Relaxed structures from a DFT study of Cu on Zn's site at the perfect screw dislocation in ZnSe (F-43m)

They can include metastable forms and reference structures, such as a clean host or a free molecule. Learned potentials proposed many of the starting structures, and made any amorphous part.

The defect in the dipole's cell (CuSe288Zn287, charge -1), relaxed in r2SCAN:
576
Lattice="21.2817 -19.6264 2.0022 20.5827 19.6264 -2.0039 0 0 16.0278" pbc="T T T"
Zn 30.054 10.229 -0.949
Se 13.792 9.336 -0.814
Zn 13.809 6.883 -0.695
Zn 27.741 7.012 -0.695
Se 27.721 9.469 -0.747
Zn 16.11 10.156 -0.651
Se 16.105 12.605 -0.655
Se 20.761 9.391 -0.563
Zn 23.072 10.231 -0.589
Zn 25.377 13.522 -0.626
Se 18.461 6.09 -0.522
Se 25.42 6.176 -0.541
Zn 20.77 6.935 -0.486
Se 23.064 12.69 -0.545
Zn 18.41 13.445 -0.54
Se 18.391 15.896 -0.405
Zn 20.685 16.746 -0.365
Se 23.14 2.877 -0.276
Zn 18.487 3.637 -0.338
Zn 25.454 3.723 -0.31
Se 20.605 19.194 -0.099
Se 20.953 -0.433 0.058
Se 27.823 -0.367 0.135
Zn 16.347 0.344 0.057
Zn 23.231 0.442 0.056
Se 14.083 -0.513 0.159
Zn 21.036 -2.879 0.326
Se 5.66 2.922 0.308
Se 25.71 -3.641 0.423
Zn 35.887 3.578 0.445
Zn 14.106 -2.933 0.539
Zn 28.038 -2.826 0.526
Zn 7.93 3.799 0.584
Se 33.594 2.733 0.661
Se 7.963 6.226 0.714
Se 30.4 -6.938 0.802
Zn 11.801 -6.172 0.912
Se 11.8 -3.732 0.937
Zn 31.187 6.925 0.914
Se 32.736 -3.741 1.04
Se 10.296 9.392 0.954
Se 31.228 9.397 1.014
Zn 32.738 -6.171 1.059
Zn 10.312 6.939 1.058
Se 9.466 -6.935 1.162
Se 28.898 6.17 1.235
Zn 12.628 10.17 1.162
Se 12.678 2.724 1.315
Cu 28.881 3.777 1.349
Se 14.97 6.048 1.342
Zn 26.56 10.271 1.279
Zn 14.936 13.421 1.339
Zn 7.103 -2.855 1.428
Zn 35.036 -2.925 1.433
Se 17.277 9.344 1.367
Se 24.244 9.438 1.405
Zn 19.587 10.186 1.436
Se 26.555 12.73 1.354
Se 4.774 -3.643 1.538
Zn 14.983 3.581 1.526
Se 21.943 6.138 1.526
Zn 17.283 6.888 1.46
Zn 24.257 6.978 1.461
Se 19.582 12.642 1.461
Zn 21.888 13.484 1.472
Se 21.864 15.94 1.618
Se 19.671 2.83 1.697
Se 26.643 2.934 1.661
Zn 21.969 3.685 1.706
Se 35.017 -0.512 1.824
Se 6.891 -0.376 1.817
Zn 37.272 0.346 1.91
Zn 2.296 0.436 1.908
Zn 19.791 0.39 2.036
Se 17.515 -0.474 2.083
Se 24.39 -0.401 2.086
Zn 12.79 0.286 2.068
Zn 26.637 0.547 2.076
Zn 8.995 0.634 2.246
Se 20.02 -16.795 2.27
Zn 22.306 -15.934 2.26
Se 22.212 -3.689 2.349
Zn 4.484 3.746 2.325
Se 22.286 -13.485 2.442
Zn 17.568 -2.919 2.363
Zn 24.517 -2.841 2.392
Se 37.121 2.78 2.388
Zn 17.616 -12.74 2.511
Zn 24.585 -12.634 2.503
Zn 19.927 -9.439 2.533
Se 19.928 -6.985 2.509
Zn 22.233 -6.139 2.495
Se 15.275 -3.763 2.534
Se 15.313 -13.579 2.63
Se 17.622 -10.283 2.605
Se 24.589 -10.184 2.56
Se 26.904 -6.897 2.611
Zn 15.282 -6.208 2.636
Se 29.238 -3.629 2.592
Se 9.142 3.008 2.612
Zn 26.9 -9.346 2.684
Zn 12.967 -9.458 2.812
Zn 29.233 -6.085 2.765
Se 31.718 -0.468 2.778
Zn 32.38 3.617 2.773
Se 12.968 -7.005 2.885
Se 32.4 6.086 2.862
Zn 10.65 -2.853 2.969
Zn 31.583 -2.856 3.016
Zn 30.053 10.229 3.046
Se 33.903 -7.011 3.094
Se 11.478 6.086 3.109
Zn 8.302 -6.096 3.204
Se 10.779 -0.452 3.225
Zn 11.526 3.627 3.223
Zn 27.751 7.002 3.213
Se 13.793 9.336 3.194
Se 30.041 3.002 3.321
Zn 13.809 6.883 3.312
Se 27.723 9.465 3.261
Se 36.208 -3.765 3.445
Se 8.306 -3.629 3.374
Se 20.761 9.391 3.443
Zn 16.11 10.156 3.356
Zn 23.072 10.232 3.414
Se 16.105 12.605 3.353
Zn 25.377 13.522 3.381
Se 18.461 6.091 3.485
Se 25.427 6.183 3.46
Zn 20.77 6.936 3.516
Se 23.065 12.69 3.462
Zn 18.41 13.445 3.467
Zn 38.498 -2.918 3.611
Zn 3.584 -2.848 3.575
Se 16.19 2.779 3.583
Zn 25.437 3.725 3.6
Se 18.391 15.896 3.602
Zn 20.685 16.746 3.642
Zn 29.933 0.669 3.717
Se 23.136 2.877 3.733
Zn 18.486 3.637 3.668
Se 38.449 -0.474 3.89
Se 3.463 -0.394 3.879
Zn 33.709 0.29 3.931
Zn 40.719 0.391 3.934
Zn 5.718 0.5 3.87
Se 20.606 19.194 3.908
Se 20.953 -0.433 4.066
Se 27.826 -0.374 4.13
Zn 16.347 0.344 4.064
Zn 23.232 0.44 4.053
Se 23.486 -16.749 4.241
Se 14.084 -0.513 4.167
Zn 18.825 -15.988 4.306
Zn 21.036 -2.879 4.331
Se 5.661 2.922 4.316
Se 18.74 -3.731 4.377
Se 25.708 -3.643 4.429
Zn 35.902 3.579 4.446
Se 18.807 -13.535 4.492
Se 25.762 -13.438 4.508
Zn 21.106 -12.686 4.457
Se 21.106 -10.233 4.533
Se 23.413 -6.935 4.511
Zn 18.755 -6.181 4.511
Zn 14.106 -2.933 4.546
Zn 28.036 -2.828 4.531
Zn 16.449 -9.474 4.624
Zn 23.412 -9.386 4.556
Se 16.452 -7.021 4.629
Zn 25.725 -6.095 4.59
Zn 7.93 3.8 4.591
Zn 14.134 -12.752 4.666
Zn 28.065 -12.6 4.699
Se 28.072 -10.158 4.709
Se 33.61 2.727 4.655
Se 7.964 6.227 4.721
Se 14.138 -10.29 4.786
Se 30.4 -6.937 4.809
Zn 30.407 -9.389 4.923
Zn 11.801 -6.172 4.917
Se 11.8 -3.732 4.944
Zn 31.233 6.927 4.904
Se 32.736 -3.741 5.049
Se 10.296 9.393 4.961
Se 31.224 9.391 5.017
Zn 32.738 -6.172 5.068
Zn 10.312 6.939 5.065
Se 9.467 -6.935 5.169
Se 28.89 6.223 5.24
Zn 12.628 10.17 5.169
Se 12.678 2.724 5.323
Zn 28.888 3.785 5.33
Se 14.97 6.048 5.349
Zn 26.558 10.269 5.279
Zn 14.936 13.421 5.346
Zn 7.103 -2.855 5.435
Zn 35.039 -2.929 5.441
Se 17.277 9.344 5.374
Se 24.243 9.439 5.412
Zn 19.587 10.187 5.442
Se 26.555 12.728 5.361
Se 4.774 -3.642 5.545
Zn 14.983 3.581 5.533
Se 21.943 6.141 5.531
Zn 17.283 6.888 5.466
Zn 24.254 6.982 5.453
Se 19.582 12.642 5.468
Zn 21.888 13.484 5.478
Se 21.864 15.94 5.625
Se 19.671 2.831 5.705
Se 26.599 2.927 5.651
Zn 21.966 3.69 5.71
Se 35.02 -0.514 5.829
Se 6.891 -0.376 5.824
Zn 37.277 0.346 5.917
Zn 2.296 0.436 5.915
Zn 19.792 0.391 6.042
Se 17.515 -0.474 6.09
Se 24.397 -0.392 6.091
Zn 12.79 0.285 6.076
Zn 26.659 0.51 6.076
Se 20.021 -16.794 6.277
Zn 22.307 -15.934 6.267
Zn 8.996 0.634 6.253
Zn 4.484 3.746 6.332
Se 22.287 -13.485 6.449
Se 22.215 -3.685 6.356
Zn 17.567 -2.92 6.37
Zn 24.52 -2.838 6.396
Se 37.124 2.78 6.394
Zn 17.619 -12.739 6.517
Zn 24.586 -12.633 6.51
Zn 19.928 -9.437 6.54
Se 19.93 -6.983 6.516
Zn 22.235 -6.136 6.502
Se 15.275 -3.765 6.542
Se 15.316 -13.578 6.635
Se 17.624 -10.281 6.612
Se 24.59 -10.184 6.567
Se 26.905 -6.896 6.618
Zn 15.281 -6.209 6.643
Se 29.239 -3.628 6.598
Se 9.141 3.008 6.619
Zn 26.901 -9.346 6.692
Zn 32.448 3.619 6.748
Zn 12.968 -9.46 6.816
Zn 29.235 -6.085 6.772
Se 31.721 -0.46 6.781
Se 12.967 -7.008 6.891
Se 32.405 6.083 6.868
Zn 10.65 -2.853 6.976
Zn 31.582 -2.855 7.021
Se 33.903 -7.011 7.102
Se 11.479 6.087 7.116
Zn 30.057 10.227 7.055
Zn 8.301 -6.097 7.209
Se 10.779 -0.452 7.233
Zn 11.525 3.628 7.23
Se 13.793 9.337 7.201
Zn 13.809 6.883 7.319
Zn 27.724 7.015 7.259
Se 27.722 9.466 7.267
Se 8.306 -3.63 7.381
Se 30.068 3.011 7.352
Zn 16.11 10.156 7.363
Zn 23.07 10.233 7.421
Se 16.105 12.605 7.36
Zn 25.376 13.522 7.387
Se 36.209 -3.765 7.453
Se 18.461 6.091 7.491
Se 25.414 6.186 7.467
Zn 20.769 6.937 7.523
Se 20.76 9.392 7.45
Se 23.064 12.69 7.469
Zn 18.41 13.446 7.474
Zn 38.499 -2.918 7.619
Zn 3.584 -2.847 7.582
Se 16.19 2.778 7.59
Zn 25.43 3.74 7.637
Se 18.391 15.896 7.61
Zn 20.685 16.746 7.649
Zn 29.92 0.646 7.71
Se 23.139 2.878 7.737
Zn 18.486 3.638 7.676
Se 38.449 -0.474 7.898
Se 3.463 -0.394 7.886
Zn 33.724 0.291 7.933
Zn 40.72 0.391 7.941
Zn 5.718 0.5 7.877
Se 20.605 19.194 7.916
Se 20.957 -0.431 8.072
Se 27.82 -0.374 8.146
Zn 16.347 0.344 8.071
Zn 23.236 0.439 8.062
Se 23.486 -16.749 8.249
Se 14.083 -0.513 8.174
Zn 18.829 -15.987 8.313
Zn 21.038 -2.878 8.338
Se 5.661 2.922 8.323
Se 18.741 -3.73 8.384
Se 25.709 -3.64 8.436
Se 18.808 -13.534 8.499
Se 25.762 -13.438 8.515
Zn 21.107 -12.685 8.464
Se 21.107 -10.232 8.539
Se 23.414 -6.933 8.518
Zn 18.756 -6.181 8.518
Zn 28.039 -2.841 8.543
Zn 35.909 3.58 8.452
Zn 16.45 -9.473 8.63
Zn 23.413 -9.385 8.563
Se 16.452 -7.021 8.636
Zn 25.726 -6.094 8.597
Zn 14.106 -2.934 8.553
Zn 7.93 3.799 8.598
Zn 14.146 -12.749 8.671
Zn 28.065 -12.599 8.706
Se 28.073 -10.157 8.716
Se 33.61 2.727 8.661
Se 7.964 6.226 8.728
Se 14.137 -10.29 8.793
Se 30.4 -6.936 8.816
Zn 30.408 -9.388 8.93
Zn 11.801 -6.174 8.924
Zn 31.24 6.929 8.92
Se 11.799 -3.734 8.951
Se 10.296 9.393 8.968
Se 31.225 9.39 9.025
Zn 32.737 -6.169 9.074
Se 32.734 -3.736 9.054
Zn 10.312 6.939 9.072
Se 9.466 -6.939 9.175
Zn 12.628 10.172 9.176
Se 12.678 2.724 9.33
Se 28.892 6.228 9.254
Zn 26.555 10.271 9.291
Zn 7.102 -2.856 9.442
Zn 35.038 -2.928 9.449
Zn 28.866 3.798 9.377
Se 14.97 6.047 9.356
Se 17.277 9.344 9.381
Se 24.241 9.44 9.419
Se 26.554 12.728 9.367
Zn 14.936 13.422 9.353
Zn 14.982 3.581 9.54
Se 21.94 6.14 9.538
Zn 17.282 6.888 9.474
Zn 24.246 6.985 9.473
Zn 19.586 10.187 9.45
Se 19.582 12.642 9.475
Zn 21.887 13.484 9.486
Se 4.774 -3.643 9.552
Se 21.864 15.939 9.632
Se 19.673 2.831 9.711
Se 26.591 2.925 9.665
Zn 21.968 3.69 9.72
Se 35.017 -0.513 9.839
Se 6.891 -0.376 9.831
Zn 37.275 0.345 9.925
Zn 2.296 0.436 9.922
Zn 19.793 0.39 10.049
Se 17.516 -0.474 10.097
Se 24.396 -0.392 10.101
Zn 12.79 0.285 10.082
Zn 26.657 0.505 10.104
Se 20.023 -16.795 10.284
Zn 22.308 -15.933 10.274
Zn 8.996 0.633 10.259
Zn 4.484 3.746 10.339
Se 22.215 -3.684 10.363
Zn 17.568 -2.92 10.377
Zn 24.52 -2.84 10.407
Se 37.124 2.779 10.401
Se 22.287 -13.484 10.456
Zn 17.621 -12.739 10.524
Zn 24.586 -12.633 10.517
Zn 19.928 -9.437 10.547
Se 19.93 -6.983 10.523
Zn 22.235 -6.136 10.509
Se 15.275 -3.765 10.548
Se 15.316 -13.578 10.642
Se 17.623 -10.281 10.619
Se 24.59 -10.183 10.574
Se 26.905 -6.895 10.625
Se 29.24 -3.628 10.609
Se 9.141 3.007 10.626
Zn 26.901 -9.345 10.699
Zn 15.281 -6.209 10.65
Zn 12.971 -9.461 10.825
Zn 29.235 -6.086 10.781
Se 31.717 -0.456 10.788
Zn 32.448 3.622 10.764
Se 12.966 -7.009 10.898
Se 32.407 6.085 10.88
Zn 10.649 -2.854 10.983
Zn 31.584 -2.851 11.031
Se 33.902 -7.009 11.108
Se 11.479 6.086 11.123
Zn 30.057 10.226 11.068
Zn 8.301 -6.098 11.217
Se 10.779 -0.454 11.239
Zn 11.525 3.627 11.237
Se 13.792 9.336 11.207
Zn 13.809 6.883 11.326
Zn 27.721 7.018 11.287
Se 27.721 9.468 11.275
Se 8.305 -3.632 11.387
Se 30.071 3.015 11.353
Zn 16.11 10.156 11.37
Zn 23.07 10.232 11.432
Se 16.105 12.605 11.366
Zn 25.375 13.522 11.395
Se 36.207 -3.764 11.461
Se 18.461 6.09 11.498
Se 25.412 6.186 11.477
Zn 20.768 6.936 11.534
Se 20.759 9.391 11.458
Se 23.064 12.689 11.476
Zn 18.41 13.445 11.481
Zn 38.497 -2.918 11.626
Zn 3.583 -2.847 11.588
Se 16.191 2.778 11.597
Se 18.391 15.895 11.616
Zn 29.924 0.65 11.733
Se 23.137 2.877 11.745
Zn 18.487 3.637 11.683
Zn 25.427 3.741 11.668
Zn 20.685 16.746 11.656
Se 38.446 -0.474 11.907
Se 3.463 -0.394 11.893
Zn 33.718 0.297 11.947
Zn 40.717 0.39 11.949
Zn 5.718 0.5 11.884
Se 20.605 19.194 11.922
Se 20.955 -0.432 12.079
Zn 16.347 0.344 12.078
Zn 23.234 0.439 12.075
Se 14.083 -0.513 12.18
Se 27.821 -0.371 12.161
Se 23.486 -16.749 12.256
Zn 18.829 -15.988 12.32
Zn 21.037 -2.878 12.347
Se 5.661 2.922 12.33
Se 18.741 -3.73 12.391
Se 25.708 -3.64 12.445
Se 18.807 -13.534 12.507
Se 25.762 -13.438 12.522
Zn 21.106 -12.685 12.471
Se 21.107 -10.232 12.546
Se 23.414 -6.933 12.525
Zn 18.756 -6.181 12.525
Zn 35.906 3.579 12.461
Zn 16.45 -9.473 12.638
Zn 23.413 -9.386 12.57
Se 16.452 -7.021 12.643
Zn 25.726 -6.094 12.605
Zn 14.106 -2.934 12.56
Zn 28.039 -2.84 12.554
Zn 7.93 3.799 12.605
Zn 14.147 -12.749 12.682
Zn 28.065 -12.6 12.713
Se 28.073 -10.158 12.723
Se 33.612 2.725 12.668
Se 7.963 6.226 12.735
Se 14.137 -10.29 12.801
Se 30.4 -6.937 12.824
Zn 30.408 -9.389 12.937
Zn 11.801 -6.174 12.932
Zn 31.236 6.924 12.944
Se 11.799 -3.734 12.958
Se 10.296 9.392 12.975
Se 31.225 9.389 13.036
Zn 32.737 -6.168 13.081
Se 32.733 -3.735 13.063
Zn 10.312 6.939 13.079
Se 9.466 -6.94 13.183
Zn 12.628 10.171 13.182
Se 12.678 2.724 13.336
Se 28.889 6.229 13.267
Zn 26.555 10.271 13.303
Zn 7.102 -2.856 13.449
Zn 28.876 3.795 13.414
Se 14.97 6.047 13.363
Se 17.277 9.344 13.388
Se 24.241 9.437 13.427
Se 26.554 12.729 13.373
Zn 14.936 13.422 13.36
Zn 35.036 -2.924 13.457
Zn 14.983 3.581 13.547
Se 21.941 6.138 13.546
Zn 17.283 6.888 13.482
Zn 24.252 6.979 13.495
Zn 19.587 10.186 13.458
Se 19.582 12.641 13.482
Zn 21.888 13.484 13.493
Se 4.773 -3.643 13.558
Se 21.864 15.939 13.639
Se 19.672 2.831 13.717
Se 26.592 2.928 13.68
Zn 21.969 3.687 13.734
Se 6.89 -0.376 13.838
Se 35.01 -0.512 13.851
Zn 37.267 0.345 13.933
Zn 2.296 0.436 13.929
Se 17.515 -0.475 14.103
Se 24.393 -0.392 14.11
Zn 12.79 0.285 14.089
Zn 19.791 0.39 14.057
Zn 26.652 0.512 14.122
Se 20.019 -16.795 14.293
Zn 22.306 -15.934 14.281
Zn 8.995 0.633 14.266
Zn 4.483 3.745 14.346
Se 22.215 -3.685 14.37
Zn 17.567 -2.92 14.384
Zn 24.519 -2.839 14.417
Se 37.117 2.779 14.413
Se 22.286 -13.485 14.463
Zn 17.618 -12.739 14.532
Zn 24.585 -12.634 14.524
Se 19.93 -6.984 14.53
Zn 22.235 -6.137 14.516
Se 17.623 -10.282 14.626
Se 24.589 -10.184 14.581
Zn 19.928 -9.437 14.554
Se 26.905 -6.897 14.632
Se 15.274 -3.765 14.555
Se 29.239 -3.63 14.616
Se 9.141 3.007 14.633
Se 15.314 -13.579 14.652
Zn 26.901 -9.347 14.706
Zn 15.281 -6.209 14.658
Zn 12.968 -9.461 14.835
Zn 29.234 -6.087 14.788
Se 31.706 -0.457 14.805
Zn 32.401 3.599 14.773
Se 12.966 -7.009 14.906
Se 32.404 6.079 14.895
Zn 10.65 -2.854 14.99
Zn 31.582 -2.847 15.041
Se 33.903 -7.011 15.113
Se 11.478 6.086 15.13
Zn 8.301 -6.097 15.225
Se 10.779 -0.453 15.245
Zn 11.525 3.627 15.244
Se 8.305 -3.63 15.394
Se 30.07 3.042 15.369
Se 36.208 -3.764 15.467
Zn 38.497 -2.917 15.632
Zn 3.583 -2.848 15.596
Se 16.19 2.778 15.604
Zn 29.902 0.698 15.693
Se 38.448 -0.474 15.911
Se 3.463 -0.394 15.9
Zn 5.718 0.5 15.891
Zn 33.696 0.308 15.967
Zn 40.718 0.39 15.955
Se 23.485 -16.749 16.263
Zn 18.822 -15.989 16.329
Se 18.739 -3.731 16.397
Se 18.805 -13.535 16.514
Se 25.761 -13.439 16.528
Zn 21.105 -12.686 16.478
Se 23.414 -6.934 16.532
Zn 18.755 -6.181 16.532
Se 21.106 -10.233 16.553
Zn 16.449 -9.474 16.645
Zn 23.412 -9.386 16.577
Zn 25.725 -6.094 16.611
Zn 14.133 -12.751 16.691
Zn 28.065 -12.6 16.72
Se 28.072 -10.158 16.73
Se 16.452 -7.021 16.65
Se 14.138 -10.29 16.809
Zn 30.407 -9.39 16.944
